D0c Pt3Al, substitutional iron on the aluminum site (Fe_Al), 1 in 8 by GGA-PBEsol -> density of states within about 0.4 eV of the Fermi level 0.582 states/eV per atom, spin polarisation near the Fermi level 0.81 %, largest spin moment on one atom 3.387 μB
La2RuAgC (P4/mmm) by vdW-DF-C09 -> density of states within about 0.4 eV of the Fermi level 0.551 states/eV per atom
ScAuGa (P63/mmc) by r2SCAN+D3(BJ)-ATM -> density of states within about 0.4 eV of the Fermi level 0.529 states/eV per atom
Hf3Zr2CN4 (C2/m), substitutional lead on the zirconium site (Pb_Zr), 1 in 6 by HSE06 hybrid DFT -> density of states within about 0.4 eV of the Fermi level 0.217 states/eV per atom